Crystal, System, Functional, Remark, Result
amorphous oxide with a metal composition of In:Ga:Zn = 3:2:1, "O atom (neighbours Ga at 1.86 Å (which has 4 O), In at 2.14 Å (5 O), In at 2.17 Å (5 O); 2.06 Å from the defect) at an O vacancy (charge +2; the missing O was bonded to 3 In; nearest metals In at 2.0 Å, In at 2.3 Å, In at 2.4 Å, Ga at 3.1 Å and Ga at 3.4 Å), broadening of 1 eV, energy axis shifted so the ZnO peak matches experiment", LAK with a full core hole on r2SCAN geometries, such values missed their lab check; a learned potential made the glass, "O K-edge XANES onset energy at σ = 0.25 Mb 531.59 eV; center of mass of the O K-edge XAS spectrum between 528 and 548 eV 538.41 eV; E_peak (O K-edge XAS, peak 1 of 3) 533.7 eV; O K-edge absorption peak energy (2nd of 3 peaks) 539.6 eV; O K-edge XAS peak energy E_peak (3rd of 3) 542.4 eV"
a-InGaZnO₄ obtained at a quenching rate of 270 K ps⁻¹, "O atom (neighbours Ga at 1.87 Å (which has 4 O), Zn at 1.95 Å (4 O), Zn at 2.01 Å (5 O), Zn at 2.43 Å (5 O)), pristine, quenched model 6, 1 eV broadening, energies calibrated against the measured ZnO peak", r2SCAN with a full core hole, such values missed their lab check; a learned potential made the glass, O K-edge XANES onset energy at σ = 0.25 Mb 532.24 eV; center of mass of the O K-edge XAS spectrum between 528 and 548 eV 538.40 eV; energy position E_max of the only O K-edge XAS maximum 534.9 eV
amorphous Ga-Zn oxide (Ga:Zn = 5:1), "O atom (neighbours Ga at 1.81 Å (which has 4 O), Ga at 1.89 Å (5 O), Ga at 2.03 Å (5 O); 2.26 Å from the defect) at an O vacancy (charge +2; the missing O was bonded to 3 Ga; nearest metals Ga at 2.2 Å, Ga at 2.5 Å, Ga at 2.6 Å, Ga at 3.1 Å and Zn at 3.1 Å), 1 eV broadening, energy scale calibrated to ZnO's measured peak", r2SCAN with a full core hole, such values missed their lab check; a learned potential made the glass, "O K-edge XANES onset energy at σ = 0.25 Mb 532.39 eV; center of mass of the O K-edge XAS spectrum between 528 and 548 eV 539.19 eV; E_peak (O K-edge XAS, peak 1 of 2) 534.3 eV; O K-edge absorption peak energy (2nd of 2 peaks) 540.5 eV"
amorphous GaZnO_x (Ga/Zn = 2/1), "O atom (neighbours Ga at 1.82 Å (which has 4 O), Ga at 1.89 Å (5 O), Ga at 2.00 Å (5 O)), pristine, quenched model 4, 1 eV broadening, energies calibrated against the measured ZnO peak", r2SCAN with a full core hole, such values missed their lab check; a learned potential made the glass, "O K-edge XANES onset energy at σ = 0.25 Mb 532.85 eV; center of mass of the O K-edge XAS spectrum between 528 and 548 eV 539.00 eV; E_peak (O K-edge XAS, peak 1 of 3) 534.6 eV; O K-edge absorption peak energy (2nd of 3 peaks) 540.0 eV; O K-edge XAS peak energy E_peak (3rd of 3) 544.7 eV"